First-principles data

* TiPd7Cu4 in P-3m1, In substituting for Pd (next to 4 Cu, 7 Pd and 3 Ti), 14.3% In: BEEF-vdW density of states within about 0.4 eV of the Fermi level 0.575 states/eV per atom
* monoclinic Ga5Al3P8 in Cm, N_P (site 4 of 8), substituted fraction x = 1/16: r²SCAN+D3(BJ) (remark: doubtful: the cell isn't fully relaxed) calculated widest gap near the Fermi level 0.906 eV, calculated gap between filled and empty levels 0.906 eV
* MoPt4 in I4/mmm, Ag substituting for Pt (next to 12 Pt), 5% Ag: r2SCAN density of states within about 0.4 eV of the Fermi level 0.879 states/eV per atom
* LaRu2GeSi in I4mm, neutral La vacancy, 25-atom cell, from the pure elements: PET-MAD-S 1.6 (machine-learned potential) formation energy 4.70 eV
* tetragonal ScZrS in P4/nmm: r²SCAN+SOC (remark: doubtful: it includes the strain energy of another functional's geometry) formation energy -1.36 eV per atom
* orthorhombic Fe4Co4PtNi in Amm2, (010) surface plane, 3.6 Å thick film: HSE06 (remark: doubtful: it includes the strain energy of another functional's geometry) surface energy 1.93 J/m²
* hexagonal Y2Co3Ge in P6_3/mmc, (10-10) surface plane, 9.0 Å thick film: r2SCAN work function 2.97 eV
* trigonal ZnS in P3m1, vanadium replacing Zn (site 3 of 8), substituted fraction x = 1/24: r2SCAN lattice constant a 3.818 Å, lattice constant c 24.91 Å, mean distance from the doped site to its 4 nearest neighbours 2.390 Å, change in volume per atom 0.413 %
* hexagonal K2NaBi in P6_3/mmc, (10-10) surface plane, 4.9 Å thick film: MS0 (remark: doubtful: it includes the strain energy of another functional's geometry) surface energy 0.27 J/m²
* rhombohedral MgZn3Se3Te in R3m: r2SCAN lattice constant a 4.139 Å, lattice constant c 40.64 Å
* tetragonal TiW7 in P4/mmm, vanadium replacing Ti, substituted fraction x = 1/4: r²SCAN+SOC density of states within about 0.4 eV of the Fermi level 0.386 states/eV per atom
* monoclinic KBiO2 in C2/c, (100) surface plane, 9.6 Å thick film: HSE06 mean distance to the nearest neighbour 2.205 Å, distance between the film's outermost nuclei 8.587 Å, shortest distance between two atoms 2.048 Å
* CrPdAgAu in Pmmm: LDA net magnetic moment 1.04 μB per atom
* rhombohedral LaFe2Si in R3m: mBEEF net magnetic moment 0.69 μB per atom
* monoclinic HfVO4 in P2/c, (010) surface plane, 15.3 Å thick film: r2SCAN largest spin moment on one atom 0.877 μB
* monoclinic HfTiV10 in C2/m: PBEsol density 7.310 g/cm³, mean distance to the nearest neighbour 2.499 Å, lattice constant a 8.786 Å, lattice constant b 6.034 Å, lattice constant c 6.676 Å, β of the conventional cell 109.2 °